Calculated properties

## orthorhombic Sr2CdSi (#38), at the lattice parameters of Sr2InSi
r²SCAN results
density of states within about 0.2 eV of the Fermi energy: 0.639 states/eV per atom
average electron speed at the Fermi level: 2.385 10⁵ m/s
direction-averaged Drude plasma frequency: 1.798 eV
direction-averaged ρλ: 39.34 10⁻¹⁶ Ω m²

## cubic InTe (#225), [001], [110] shear strain component = +4.5%
r²SCAN results
density of states within about 0.2 eV of the Fermi energy: 0.476 states/eV per atom
average electron speed at the Fermi level: 9.446 10⁵ m/s
energy difference ΔE with respect to the unstrained lattice: 3.064 meV/atom
τ: 0.720 GPa

## orthorhombic AgCu (#38)
HSE results
density of states within about 0.2 eV of the Fermi energy: 0.259 states/eV per atom

## Ti8In (I4/mmm)
TM results
density of states within about 0.2 eV of the Fermi energy: 1.164 states/eV per atom

## orthorhombic V2Ag (#69)
r2SCAN+SOC results
density of states within about 0.2 eV of the Fermi energy: 0.838 states/eV per atom
average electron speed at the Fermi level: 2.820 10⁵ m/s

## tetragonal BaAgO2 (#123)
DFT-LDA results
density of states within about 0.2 eV of the Fermi energy: 0.184 states/eV per atom
average electron speed at the Fermi level: 7.270 10⁵ m/s

## monoclinic AgAuS2 (#12), +2% [100] uniaxial strain
r²SCAN results
density of states within about 0.2 eV of the Fermi energy: 0.083 states/eV per atom

## tetragonal AlRh (#141)
SCAN results
density of states within about 0.2 eV of the Fermi energy: 0.796 states/eV per atom
average electron speed at the Fermi level: 4.161 10⁵ m/s

## tetragonal MgPt2Al (#139)
GGA-PBEsol results
density of states within about 0.2 eV of the Fermi energy: 0.236 states/eV per atom
average electron speed at the Fermi level: 10.02 10⁵ m/s
shear modulus (VRH average): 68.45 GPa
isotropic Young's modulus in the Voigt–Reuss–Hill (VRH) scheme: 181.4 GPa
elastic stiffness constant C11: 235.7 GPa
elastic stiffness constant C12: 141.2 GPa

## orthorhombic NbPt (#51), -0.8% [001] uniaxial strain
GGA-PBEsol results
density of states within about 0.2 eV of the Fermi energy: 0.825 states/eV per atom
average electron speed at the Fermi level: 4.194 10⁵ m/s
energy difference ΔE with respect to the unstrained lattice: 1.063 meV/atom
uniaxial stress (tension positive): -2.778 GPa

## HfIrCu2 (P4/mmm), on the lattice of HfIrRh2
rSCAN results
density of states within about 0.2 eV of the Fermi energy: 0.693 states/eV per atom
average electron speed at the Fermi level: 3.665 10⁵ m/s

## trigonal RbNaCdF6 (#149), [11-20], [0001] shear strain component = +1.5%
r²SCAN results
density of states within about 0.2 eV of the Fermi energy: 1.218 states/eV per atom
energy difference ΔE with respect to the unstrained lattice: 0.152 meV/atom
τ: 0.173 GPa